First-principles data

H interstitial in amorphous Ga-Sn-O (Ga:Sn = 1:1), q = -1, H attached to an O that binds Ga at 1.87 Å and 2.03 Å, with the second-nearest O 1.9 Å from H; DFT (r2SCAN) (remark: a learned potential made the glass; this method's wavenumbers just missed their lab check); harmonic O-H stretching frequency 3452 cm-1; length of the O–H bond 0.980 angstrom; H Bader charge 0.63 e